Simulation summary

potassium indium gallium chloride KInGa2Cl8 [P-3m1, no. 164] / r2SCAN+rVV10 / conduction-band effective mass parallel to the ab plane 0.44 m₀ / electron mass parallel to the c-axis 3.8 m₀
Mg6AlBi intermetallic [Amm2, no. 38] / DFT-r2SCAN / total DOS at the Fermi energy calculated with SOC 0.34 per eV per atom
Li4CuZnGa2 intermetallic [P-4m2, no. 115] / DFT-r2SCAN / Cu 3d partial density of states at the Fermi level per eV per Cu atom 0.11 / Zn 3d partial density of states at the Fermi level per eV per Zn atom 0.012 / Ga 4s partial density of states at the Fermi level per eV per Ga atom 0.042 / Ga 4p partial density of states at the Fermi level per eV per Ga atom 0.71
NiHg4 intermetallic [Im-3m, no. 229] / DFT-r2SCAN / L* value 80 / CIELAB red-green coordinate a* 3 / colour coordinate b* 1 / chroma (C*_ab) 3
rubidium gold arsenide Rb3Au3As2 [R-3m, no. 166] / r2SCAN+rVV10 / nearest-neighbour bond length d(Au–As) 2.50 Å / nearest-neighbour bond length d(Rb–As) 3.38 Å / nearest-neighbour bond length d(Rb–Au) 3.59 Å
Au4BiGeLa2 [P-3m1, no. 164] / DFT-r2SCAN / modulus of rigidity (G) 15.9 GPa / modulus of elasticity in tension 44.7 GPa / Poisson's ratio 0.41 / ρ_calc 11.6 g cm⁻³ / K 80.7 GPa / universal anisotropy 0.79
GePuSe4Tl2 [P2/m, no. 10] / r2SCAN+rVV10 / distance to the convex hull 72 meV atom⁻¹ / cohesive energy of the solid 3.74 eV atom⁻¹ / ρ_calc 7.78 g cm⁻³ / formation energy E_f calculated with spin–orbit coupling (SOC) -0.798 eV atom⁻¹
GeNa2S4Th [P2/m, no. 10] / DFT-r2SCAN / hole effective mass m_h* at 5° from [100] 0.29 m₀ / b-axis hole mass m_h,b 1.9 m₀ / m_h at 5° to the (001) plane normal 2.1 m₀
manganese dihydrogen diphosphate (MnH2P2O7) [C2/c, no. 15] / r2SCAN+U / bulk elastic modulus 63 GPa
C14H10F6N2 [P-1, no. 2] / r2SCAN+rVV10 / nearest-neighbour bond length d(C–H) 1.08 Å / nearest-neighbour bond length d(C–N) 1.15 Å / C–C nearest-neighbor distance 1.34 Å / nearest-neighbour bond length d(C–F) 1.34 Å
MnBe2 intermetallic [P63/mmc, no. 194] / DFT-r2SCAN / formation energy per atom -0.24 eV atom⁻¹
Pd2InSn intermetallic [Pmmn, no. 59] / DFT-r2SCAN / average Bader volume per Pd atom 20.3 Å³ / average Bader volume per In atom 19.8 Å³ / average Bader volume per Sn atom 20.3 Å³